DFT results

Within r2SCAN meta-GGA, Ru2LaC2 (No. 139) is found to have a crystal density of 8.26 g/cc, an energy relative to the most stable decomposition products of 162 meV atom⁻¹, an atomization energy per atom of 6.42 eV atom⁻¹ and a D(EF) of 0.42 per eV per atom.
Within r2SCAN meta-GGA, the (221) facet of Heusler AlZrCo2 is found to have an E_vac − EF of 3.6 eV.
Within r2SCAN meta-GGA, Ti3AlN (Cmcm) is found to have an average volume per atom of 14 Å3/atom.
SrZrSe3 (Pnma) (temperature: 300) was studied in Boltzmann equation in the hybrid HSE06, where its average κL at 300 K (HSE06, BTE) equals 1.38 W/(m K), its lowest directional lattice thermal conductivity at 300 K from the Boltzmann transport equation with HSE06 equals 0.82 W/(m K), its max-to-min anisotropy ratio of the phonon thermal conductivity at 300 K from HSE06 BTE calculations equals 2.94, its HSE06-BTE average phonon linewidth normalized by frequency at 300 K equals 2.83 % and its proportion of lattice thermal conductivity due to interband phonon tunnelling at 300 K (Boltzmann transport, HSE06) equals 16.48 %.
Zn2HgS3 (No. 43) (gap: own, wavelength: 589, thickness: 500) was studied in r2SCAN meta-GGA, where its calculated offset of the absorption edge above Eg equals 0.03 eV, its calculated Kane energy at the minimum direct band gap equals 5.52 eV, its refractive index at a wavelength of 589 nm equals 2.76 and its Δn at 589 nm equals 0.041.
V8O (No. 2) was studied in r2SCAN+rVV10, where its crystal density equals 6.32 g/cc, its energy relative to the most stable decomposition products equals 21 meV atom⁻¹, its atomization energy per atom equals 5.24 eV atom⁻¹ and its D(EF) equals 1.02 per eV per atom.
Within Meep, on r2SCAN, ZnRh3Sc2 (No. 164) is found to have a wire-grid polarisation extinction ratio for 193 nm light of 15.1 dB and a transmittance of the wire-grid polariser at a wavelength of 193 nm of 30 %.
Within r2SCAN+rVV10, La2OSe2 (No. 14) is found to have an incompressibility of 76 GPa.